Simulation summary

Calculations on Cd3STe2 in P1 with PET-OMat-S (machine-learned potential) yield a volume per atom of 29 Å³ per atom.
With r²SCAN, we obtain for hexagonal Ti₂TaCu₆ in P6/mmm (under 3 GPa pressure) an a of 7.282 angstrom, a c of 2.545 angstrom, a ρ of 9.350 g/cm³, an average nearest-neighbor distance ⟨d_NN⟩ of 2.451 angstrom, a d_min(Cu–first shell) of 2.404 angstrom and a d_max from Cu to its first coordination shell of 2.751 angstrom.
With r²SCAN, we obtain for tetragonal Ca₂SnO₄ in I4/mmm a formation energy of -2.6 eV/atom.
With PBEsol+DMFT, we obtain for MgTaRuIr in F-43m a maximum PM-phase persistent d-shell moment of 0.050 μ_B, a largest instantaneous d-electron local moment of 1.406 μ_B and a mass enhancement factor of 1.058.
With SevenNet-l3i5 (machine-learned potential), we obtain for monoclinic Co₃Cu₇ in Cm an isotropic shear modulus μ (Hill approximation) of 60.13 GPa, a VRH-averaged elastic modulus E of 163.7 GPa, a Poisson's ratio ν_H in the Hill approximation of 0.361, a longitudinal wave speed c_L in a polycrystal of 5.562 km/s, a polycrystalline shear wave velocity of 2.591 km/s and a Debye characteristic temperature from elastic data of 384.5 K.
Calculations on Rb2SBr4 in I4/mmm with GW (G0W0 from r2SCAN) yield a computed band gap of 4.4 eV.
With r²SCAN, we obtain for trigonal TiTaNbMo₆ in P312 (+1.5% (0001) biaxial strain) a N(E) within ~0.2 eV of E_F of 0.722 states/eV per atom, a total energy per atom referenced to zero strain of 5.923 meV atom⁻¹ and an avg. in-plane stress (+ = tension) of 3.946 GPa.
With PBEsol, we obtain for trigonal Rh₄NiPt₅ in P3m1 (using the Rh₄NiCu₅ cell parameters) a N(E) within ~0.2 eV of E_F of 1.594 states/eV per atom, a spin polarization ratio near the Fermi energy of -3.60 % and a maximum site-projected spin moment of 0.565 μ_B.
Calculations on monoclinic PbZrO₃ in P2₁/m (under uniaxial strain of +2.4% in the [010] direction) with HSE06 yield a computed band gap of 4.0 eV.
With r2SCAN-L, we obtain for trigonal HfZr₃Pb₂As₂ in P3m1 (using the HfZr₃Sb₂As₂ cell parameters) a N(E) within ~0.2 eV of E_F of 0.824 states/eV per atom.
Calculations on PtGeTe in Pca21 with MACE-MPA-0 (machine-learned potential) yield an isotropic shear modulus μ (Hill approximation) of 44.17 GPa, a VRH-averaged elastic modulus E of 116.1 GPa, a Poisson's ratio ν_H in the Hill approximation of 0.315, a longitudinal wave speed c_L in a polycrystal of 3.975 km/s, a polycrystalline shear wave velocity of 2.068 km/s and a Debye characteristic temperature from elastic data of 249.0 K.
With HSE06+D3, we obtain for triclinic C₂₂H₂₄S₂ in P1̄ (under 3 GPa pressure) a d_max from S to its first coordination shell of 1.730 angstrom and a change in cell volume of -15.29 %.